With r2SCAN meta-GGA, we obtain for Ca3CoIrO6 (R-3c) a bulk modulus of 133 GPa.
With r²SCAN+rVV10, we obtain for NaBa2O (Cmme) a bulk modulus of 11 GPa.
With r2SCAN meta-GGA, we obtain for Dy2Tl (Pmmn) a bulk modulus of 59 GPa.
Calculations on ThAgSn2 (I4/mmm) with r2SCAN meta-GGA yield a bulk modulus of 80 GPa.
With r2SCAN meta-GGA, we obtain for RbAgPS3 (C2/m) a bulk modulus of 17 GPa.
Calculations on CuFeO3 (C2/m) with r²SCAN+U yield a bulk modulus of 158 GPa.
With r2SCAN meta-GGA, we obtain for Co5Al4Ge (R-3m) a bulk modulus of 187 GPa.
With r2SCAN meta-GGA, we obtain for Ba2Zn2Sb2O (P6_3/mmc) a bulk modulus of 50 GPa.
With r2SCAN meta-GGA, we obtain for Sc3Se4 (R-3m) a bulk modulus of 32 GPa.
With r2SCAN meta-GGA, we obtain for Zr3SiC (Cmcm) a bulk modulus of 156 GPa.
Calculations on LiHg3 (P63/mmc) with r2SCAN meta-GGA yield a bulk modulus of 32 GPa.
With r2SCAN meta-GGA, we obtain for Ni4Ga3Si (R3) a bulk modulus of 174 GPa.
Calculations on LiY2AlO (P4/mmm) with r2SCAN meta-GGA yield a bulk modulus of 79 GPa.
Calculations on Rh13Pt3 (Amm2) with DFT (PBEsol) yield a bulk modulus of 295 GPa.
Calculations on Fe4Ge (I4/m) with r2SCAN meta-GGA yield a bulk modulus of 154 GPa.
With r²SCAN+rVV10, we obtain for CdTe a bulk modulus of 42 GPa. Measurements on it find a bulk modulus of 42.9 GPa.
Calculations on Sc2BiAs (R-3m) with r²SCAN+rVV10 yield a bulk modulus of 79 GPa.
With r2SCAN meta-GGA, we obtain for BaY2O4 (Pnma) a bulk modulus of 125 GPa.
Calculations on CrAl3 (I4/mmm) with r2SCAN meta-GGA yield a bulk modulus of 102 GPa.
With r2SCAN meta-GGA, we obtain for Ba2Zn3As2O2 (I4/mmm) a bulk modulus of 70 GPa.
Calculations on Ba2V3O9 (P2_1) with r2SCAN meta-GGA yield a bulk modulus of 54 GPa.
With r2SCAN meta-GGA, we obtain for Nb5GeB2 (I4/mcm) a bulk modulus of 221 GPa.
Calculations on HgGa4As4Se (Imm2) with r²SCAN+rVV10 yield a bulk modulus of 69 GPa.
Calculations on θ-Al2O3 with r²SCAN+rVV10 yield a bulk modulus of 207 GPa. In experiments on Al2O3 (phase not stated), the bulk modulus is 254 GPa (298 K, adiabatic).
Calculations on W5N6 (P6_3/mcm) with r2SCAN meta-GGA yield a bulk modulus of 353 GPa.
With r²SCAN+U, we obtain for Sr3Ni2O5 (Immm) a bulk modulus of 122 GPa.
With r²SCAN+rVV10, we obtain for CuNiSbS3 (P212121) a bulk modulus of 62 GPa.
Calculations on AcRh2Sn2 (P4/nmm) with r2SCAN meta-GGA yield a bulk modulus of 113 GPa.
Calculations on YAgSi (P-62m) with r2SCAN meta-GGA yield a bulk modulus of 94 GPa.
With r2SCAN meta-GGA, we obtain for TaVW (Imma) a bulk modulus of 244 GPa.
Calculations on BaCu3Ge2 (P6/mmm) with r2SCAN meta-GGA yield a bulk modulus of 76 GPa.
With r2SCAN meta-GGA, we obtain for Y2PdGe (Amm2) a bulk modulus of 86 GPa.